{"compound": "Cs3KAg2As2", "space_group": "Pm", "method": "HSE06", "calculated band-gap energy [eV]": 1.52}
{"compound": "orthorhombic Ba2CuZn(010) slab", "space_group": "Amm2, no. 38", "system": "14.0 Å slab", "method": "HSE06", "calculated band-gap energy [eV]": 0.00}
{"compound": "Zr3S2Se3Te", "space_group": "Cm", "system": "sheet, 1 layer", "method": "HSE06+D3", "calculated band-gap energy [eV]": 0.66}
{"compound": "HfTa2Nb2C5", "space_group": "C2/m", "system": "(010) surface, 9.0 Å film", "method": "HSE06", "calculated band-gap energy [eV]": 0.00}